Calculated properties

orthorhombic In₂Sr₉As₆Te₃ in Aem2, orthorhombic by r²SCAN+rVV10 → crystal density 4.75 g/cm3, E_compound − E_competing phases 42 meV atom⁻¹, cohesive energy per atom 3.85 eV per atom
Hf3GeN2 in P63/mmc by r²SCAN+rVV10 → crystal density 12.76 g/cm3, E_compound − E_competing phases 97 meV atom⁻¹, cohesive energy per atom 7.10 eV per atom, Fermi-level density of states 0.27 per eV per atom
cubic PdHoSb in F-43m, cubic by r2SCAN meta-GGA → crystal density 9.35 g/cm3, E_compound − E_competing phases -160 meV atom⁻¹
rhombohedral Mg₄₅Y₁₂Lu in R3m, rhombohedral by r2SCAN meta-GGA → crystal density 2.67 g/cm3, E_compound − E_competing phases 28 meV atom⁻¹, cohesive energy per atom 2.31 eV per atom, Fermi-level density of states 0.63 per eV per atom
rhombohedral Sc₄O₄N in R-3m, rhombohedral by DFT (PBEsol) → crystal density 4.33 g/cm3, E_compound − E_competing phases 98 meV atom⁻¹, Fermi-level density of states 0.14 per eV per atom
triclinic Cu₂(HCO₃)(NO₃)₃ in P-1, triclinic by r²SCAN+U+rVV10 → crystal density 3.01 g/cm3
monoclinic Sc₈SrAs₄Se₆ in P2/m, monoclinic by r2SCAN meta-GGA → crystal density 4.65 g/cm3, E_compound − E_competing phases 24 meV atom⁻¹, cohesive energy per atom 5.03 eV per atom, Fermi-level density of states 0.27 per eV per atom
trigonal Tl₂SiF₆ in P-3m1, trigonal by r2SCAN meta-GGA → crystal density 6.63 g/cm3, cohesive energy per atom 4.44 eV per atom; vs experiment: Tl2SiF6 (Fm-3m): density 5.72 g/cm³
cubic NiO in Fm-3m, cubic by r2SCAN meta-GGA → crystal density 6.88 g/cm3, E_compound − E_competing phases -60 meV atom⁻¹, cohesive energy per atom 4.91 eV per atom; vs experiment: density 6.8 g/cm³ (NaCl type, pycnometry), cohesive energy 915 kJ/mol (heats of formation)
CaPt3P in P4/nmm by DFT (PBEsol) → crystal density 12.62 g/cm3, E_compound − E_competing phases -45 meV atom⁻¹, Fermi-level density of states 0.46 per eV per atom
NaSr4CuSb2Te2 in Pmmn by r²SCAN+rVV10 → crystal density 4.86 g/cm3, E_compound − E_competing phases 58 meV atom⁻¹, cohesive energy per atom 3.68 eV per atom
trigonal TiCr₂N₂H in P-3m1, trigonal by r2SCAN meta-GGA → crystal density 5.68 g/cm3, E_compound − E_competing phases 90 meV atom⁻¹, cohesive energy per atom 4.77 eV per atom, Fermi-level density of states 0.40 per eV per atom
MoReSi3 in I4mm by r2SCAN meta-GGA → crystal density 9.19 g/cm3, E_compound − E_competing phases 149 meV atom⁻¹, cohesive energy per atom 5.72 eV per atom, Fermi-level density of states 0.40 per eV per atom
monoclinic ZrIn₃Sc₂CuNa₄S₁₂ in P2/m, monoclinic by r²SCAN+rVV10 → crystal density 3.78 g/cm3, E_compound − E_competing phases 25 meV atom⁻¹, cohesive energy per atom 4.37 eV per atom
triclinic Sn₅InBeMg₂Cu₁₁Te₂₀ in P1, triclinic by r²SCAN+rVV10 → crystal density 5.84 g/cm3, E_compound − E_competing phases 23 meV atom⁻¹, cohesive energy per atom 3.34 eV per atom
monoclinic Cu₂LaO₄ in C2/c, monoclinic by r²SCAN+U → crystal density 6.49 g/cm3, E_compound − E_competing phases -21 meV atom⁻¹
monoclinic OsGe₂ in C2/m, monoclinic by r2SCAN meta-GGA → crystal density 11.83 g/cm3, E_compound − E_competing phases -11 meV atom⁻¹, cohesive energy per atom 5.35 eV per atom, Fermi-level density of states 0.09 per eV per atom; vs experiment: density 11.9 g/cm³ (monoclinic, X-ray density)
cubic AcH₂ in Fm-3m, cubic, spin polarisation off by r²SCAN+rVV10 → crystal density 7.42 g/cm3, cohesive energy per atom 3.54 eV per atom, Fermi-level density of states 0.285 per eV per atom; vs experiment: AcH2 (Fm-3m): density 8.35 g/cm³ (298 K)
cubic TiAlAcSrO₆ in F-43m, cubic by r2SCAN meta-GGA → crystal density 6.91 g/cm3, E_compound − E_competing phases -7 meV atom⁻¹, cohesive energy per atom 6.59 eV per atom
tetragonal Hf₂Ge₂PS in P4/nmm, tetragonal by r2SCAN meta-GGA → crystal density 8.99 g/cm3, E_compound − E_competing phases 77 meV atom⁻¹, cohesive energy per atom 5.46 eV per atom, Fermi-level density of states 0.13 per eV per atom
orthorhombic AlGaMo in Cmcm, orthorhombic by r²SCAN+rVV10 → crystal density 7.12 g/cm3, E_compound − E_competing phases 29 meV atom⁻¹, cohesive energy per atom 4.51 eV per atom, Fermi-level density of states 0.23 per eV per atom
tetragonal InLi₃Sb₂ in I-42d, tetragonal by r²SCAN+rVV10 → crystal density 4.37 g/cm3, E_compound − E_competing phases -16 meV atom⁻¹, cohesive energy per atom 2.75 eV per atom
rhombohedral LaNaO₂ in R-3m, rhombohedral by r2SCAN meta-GGA → crystal density 5.19 g/cm3, E_compound − E_competing phases 74 meV atom⁻¹, cohesive energy per atom 5.49 eV per atom
monoclinic Zr₄Sc₃CsN₈ in P2/m, monoclinic by r²SCAN+rVV10 → crystal density 5.95 g/cm3, E_compound − E_competing phases 14 meV atom⁻¹, cohesive energy per atom 6.66 eV per atom, Fermi-level density of states 0.14 per eV per atom
orthorhombic ordered Ba₀.₅Sr₀.₅MgTaN₃ in Pmmn, orthorhombic by r2SCAN meta-GGA → crystal density 6.88 g/cm3, E_compound − E_competing phases 32 meV atom⁻¹, cohesive energy per atom 5.61 eV per atom
hexagonal MnYO₃ in P6₃cm, hexagonal by r²SCAN+U → crystal density 5.12 g/cm3, E_compound − E_competing phases -30 meV atom⁻¹; vs experiment: density 5.14 g/cm³ (hexagonal, single crystal)
tetragonal La₂SbN in P4/nmm, tetragonal by r2SCAN meta-GGA → crystal density 6.31 g/cm3, E_compound − E_competing phases -37 meV atom⁻¹, cohesive energy per atom 5.39 eV per atom, Fermi-level density of states 0.04 per eV per atom
LaTi2Bi2O2 in P4/nmm by r²SCAN+rVV10 → crystal density 7.81 g/cm3, E_compound − E_competing phases 87 meV atom⁻¹, cohesive energy per atom 5.48 eV per atom, Fermi-level density of states 0.31 per eV per atom
hcp In in P63/mmc by r²SCAN+rVV10 → crystal density 7.39 g/cm3, E_compound − E_competing phases 14 meV atom⁻¹, cohesive energy per atom 2.63 eV per atom, Fermi-level density of states 0.44 per eV per atom; vs experiment: In (I4/mmm): cohesive energy 2.6 eV per atom (sublimation energy); In (distorted ccp, I4/mmm): density 7.31 g/cm³
monoclinic Ta₁₂TlS₈ in C2, monoclinic by r2SCAN meta-GGA → crystal density 10.00 g/cm3, E_compound − E_competing phases 33 meV atom⁻¹, cohesive energy per atom 6.58 eV per atom, Fermi-level density of states 0.27 per eV per atom
TiTaW2C4 in P-3m1 by r2SCAN meta-GGA → crystal density 12.86 g/cm3, E_compound − E_competing phases 118 meV atom⁻¹, cohesive energy per atom 7.80 eV per atom, Fermi-level density of states 0.39 per eV per atom
monoclinic FeMgSi₂N₄ in Pc, monoclinic by r2SCAN meta-GGA → crystal density 3.79 g/cm3, E_compound − E_competing phases 51 meV atom⁻¹, cohesive energy per atom 5.39 eV per atom